Computed values

At the r²SCAN+rVV10 level, GaN, layered hexagonal, buckling suppressed by constraint, In dopant on 8.33% of cation sites (epitaxial constraint: wurtzite-phase (0001), biaxial strain +1%, single quasirandom configuration, Ga₄₄In₄N₄₈) shows a volume per cation site of 22.73 Å³, a c/a ratio of 1.545 and a mean in-plane stress (positive if tensile) of -13.1 GPa.
According to HSE06 on r²SCAN geometries, an H atom (of a hydroxyl; nearest O at 0.970 and 2.43 Å; its O has In at 2.18 Å (which has 6 O), In at 2.19 Å (6 O)) at interstitial H (charge +1; as a hydroxyl; nearest metals In at 2.7 Å, In at 2.8 Å, Zn at 2.9 Å, Zn at 2.9 Å and Ga at 3.1 Å) in amorphous In-Ga-Zn oxide (In:Ga:Zn = 1:1:2) (remark: such values missed their lab check, which had only other elements; a learned potential made the glass) has a quadrupole coupling C_Q of ²H of 0.290 MHz and a field-gradient asymmetry η of 0.03.
At the PBEsol + non-self-consistent spin-orbit coupling on rescaled r²SCAN geometries level, a freestanding 1.05-nm-thick (100)-oriented thin film of AlOs [Pm-3m] (thickness 7 atomic layers, two Al-terminated surfaces, T = 300 K, I ∥ [010]) (remark: not checked against measurements) shows a ballistic conductance per width (Fermi level shifted by -0.2 eV) of 12.3 G₀/nm, a ballistic conductance per width (Fermi level shifted by -0.1 eV) of 12.4 G₀/nm, a ballistic conductance per width (Fermi level shifted by +0.1 eV) of 10.4 G₀/nm and a ballistic conductance per width (Fermi level shifted by +0.2 eV) of 8.24 G₀/nm.
At the PW6B95-D3(BJ)//ωB97X-D3(BJ) level, the gas-phase ligand-exchange reaction Al(CH₃)₂Cl + BBr₃ → Al(CH₃)BrCl + BBr₂CH₃ (remark: not checked against measurements) shows an activation enthalpy at 298 K (from separated reactants, singlet path) of 6.5 kJ/mol.
According to r²SCAN on HSE06 geometries, a pair made of O incorporated on the N sublattice and Zr incorporated on the Al sublattice in wurtzite AlN (charge 0, spin 1, about Cs symmetry, nucleus: N with 4 Al at 1.91 to 1.93 Å and 1 Zr at 2.69 Å, 2.69 Å from the atom with the most spin) (remark: the ground state is unsure) has a quadrupole coupling eQVzz/h of ¹⁴N of 0.85 MHz and a net spin on the atom (in its Voronoi cell) of 0.096 electrons.
At the B2GP-PLYP-D3(BJ)//ωB97X-D3(BJ) level, the gas-phase dissociative electron attachment e⁻ + YCl2(OtBu) → YCl(OtBu)⁻ + Cl (remark: not checked against measurements) shows a thermochemical threshold energy at 0 K of 4.15 eV.
At the rev-vdW-DF2 level, CH3 adsorbed on Al-terminated θ-CuAl2(001) precovered with 2.2 dmap per nm² (1.83 nm² cell, dmap: 1-dimethylamino-2-propoxide) (remark: the surface itself rearranges) shows a shortest bond from adsorbate C to surface Al of 2.04 Å and a C-H bond length within the adsorbate of 1.10 Å.
At the RPBE//rev-vdW-DF2 level, the reaction N2H4* → 2 NH2* on Ru(0001) precovered with 1.3 chd per nm² (1.59 nm² cell, chd: 1,3-cyclohexadiene) (remark: the search may have missed a lower arrangement of the layer; the clean surface's cell may differ in width) shows an energy of the transition state less that on the clean surface, both relative to the gas of 0.41 eV.